First-principles data

According to DFT (r2SCAN), the (0001) surface of GeSi in R-3m has a specific surface energy of 1.36 J/m^2.
At the DFT (r2SCAN) level, C49 ZrSi2 (010) (remark: on (010), next to Si and Zr) shows a kinetic barrier to dissociative adsorption of H2 gas with the r2SCAN meta-GGA of 0.6 eV, a ΔE‡_diss(H2*, r²SCAN) of 0.67 eV and an energy of the H2 dissociation transition state with the r2SCAN functional of 0.60 eV.